La2MgSnC (#123) / r²SCAN / imaginary part of the dielectric constant due to interband transitions at 3 eV 14 / imaginary part of the dielectric constant due to interband transitions at 5 eV 8.3